First-principles data

[DFT (PBEsol)] TaNb6Mo2 in C2/m: lowest optical phonon at the zone centre (negative if imaginary) = 68.35 cm⁻¹
[r²SCAN+D3(BJ)-ATM] AgCu2GaS4 in I-42m, S-site P (P_S), 1/16 substitution (remark: doubtful: it includes the strain energy of another functional's geometry): substitution energy = 1.32 eV
[HSEsol] Cd3S2Se in Cc, (010) slab, thickness t = 3.6 Å: calculated smallest direct gap = 2.820 eV
[M06-SX] TaVAl6 in P4/mmm, Ti substituting for Ta, 1 in 4: density of states within about 0.4 eV of the Fermi level = 0.127 states/eV per atom
[PET-OMat-S (machine-learned potential)] AuSnBi2 in Pmmn: volume = 30.3 Å³ per atom
[r²SCAN+rVV10] W3MoS6Se2 in P-6m2, neutral vacancy on the S sublattice (V_S) (site 2 of 3), 36-atom cell, chemical potentials of the pure elements: formation energy = 3.56 eV
[r2SCAN meta-GGA] Al6P2As3Sb in P3m1, As-site Te (Te_As) (site 3 of 3), 1/12 substitution: calculated gap between filled and empty levels = 0.000 eV
[DFT (PBEsol)] InGaAl2NP3 in Cm: calculated band gap = 0.00 eV